DFT results

According to r2SCAN, Cu4 S2 Se1 Te1 in I-4 has a bulk modulus of 80 GPa.